Calculated properties

r2SCAN+rVV10//rev-vdW-DF2 gives the reaction SiC(CH3)(NCH3)2* → Me-amd* + Si* on Ni/Si-terminated NiSi(010) (axes b < a < c) (Me-amd: N,N'-dimethylacetamidinate) (remark: not checked against measurements; the surface itself rearranges; a pose that displaces a surface atom is lower) a reaction energy (each species adsorbed separately) of -1.14 eV.
r2SCAN ΔSCF on r2SCAN+rVV10 geometries gives a surface Hf atom (bonded to 6 O, and to Cl of the adsorbate; 1.4 Å below the adsorbate-free surface's top heavy atom) beside intact adsorbed SiMe2Cl2 on amorphous HfO$_{2}$ with a surface OH density of 6.7 nm⁻² (coverage 0.84 per nm²) (remark: its lab check passed, but had no case like this; one small patch, and a learned potential made the glass; its calibration, in a metal, may not carry over; at best metastable, as a reacted form is lower; a bond of the surface opens; less sure for a transition metal in a compound) a core-level Hf 4f7/2 binding energy (from the vacuum level of the adsorbate-free surface, calibrated to one measured line) of 21.24 eV.